According to r²SCAN, an O atom (bonded to 1 In, 1 Ga and 1 Zn; 3.73 Å from the defect) at interstitial H (charge +1; as a hydroxyl; nearest metals Ga at 2.4 Å, Zn at 2.4 Å, Zn at 2.5 Å, Zn at 2.8 Å and Ga at 2.9 Å) in non-crystalline InGaZnO4 (remark: not checked against measurements; a learned potential made the glass; without the cell's charged background, about 0.2 eV higher per unit of positive charge; with the core hole its sign may differ) has an initial-state contribution to the O 1s binding energy shift from the average over O atoms in the defect-free film of -0.10 eV and an initial-state chemical shift of the O 1s XPS binding energy from the same atom's defect-free value of 0.10 eV. According to r²SCAN, an O atom (bonded to 1 In and 2 Ga; 2.51 Å from the defect) at an O vacancy holding two H (charge 0; as two H on metals; the missing O was bonded to 3 In; nearest metals In at 2.0 Å, In at 2.2 Å, In at 2.3 Å, Ga at 3.0 Å and Zn at 3.1 Å) in amorphous In-Ga-Zn oxide (In:Ga:Zn = 4:2:3) (remark: not checked against measurements; a learned potential made the glass; with the core hole its sign may differ) has an initial-state contribution to the O 1s binding energy shift from the average over O atoms in the defect-free film of 0.12 eV and an initial-state chemical shift of the O 1s XPS binding energy from the same atom's defect-free value of 0.22 eV. At the r²SCAN level, an O atom (of a hydroxyl; neighbours Zn at 2.05 Å (which has 4 O), In at 2.15 Å (4 O), Zn at 2.24 Å (5 O); H at 0.974 Å; 0.97 Å from the defect) at interstitial H (charge -1; as a hydroxyl; nearest metals Zn at 2.4 Å, Zn at 2.5 Å, In at 2.5 Å, Zn at 2.5 Å and In at 2.9 Å) in amorphous In-Ga-Zn oxide (In:Ga:Zn = 5:1:6) (remark: not checked against measurements; a learned potential made the glass; metals trap two of the electrons, and in HSE06 such forms are almost never as stable as charge +1; includes a lasting rearrangement of the glass; without the cell's charged background, about 0.2 eV higher per unit of positive charge; with the core hole its sign may differ) shows an initial-state contribution to the O 1s binding energy shift from the average over O atoms in the defect-free film of 1.51 eV and an initial-state chemical shift of the O 1s XPS binding energy from the same atom's defect-free value of 2.17 eV. At the r²SCAN level, an O atom (bonded to 3 In and 1 Zn; to 2 In and 2 Zn without the defect; 2.60 Å from the defect) at interstitial H (charge +1; as a hydroxyl; nearest metals Zn at 2.4 Å, In at 2.6 Å, Zn at 2.6 Å, Ga at 2.7 Å and In at 2.8 Å) in amorphous In-Ga-Zn oxide (In:Ga:Zn = 2:1:1) (remark: not checked against measurements; a learned potential made the glass; includes a lasting rearrangement of the glass; without the cell's charged background, about 0.2 eV higher per unit of positive charge; with the core hole its sign may differ) shows an initial-state contribution to the O 1s binding energy shift from the average over O atoms in the defect-free film of -0.58 eV and an initial-state chemical shift of the O 1s XPS binding energy from the same atom's defect-free value of -0.42 eV.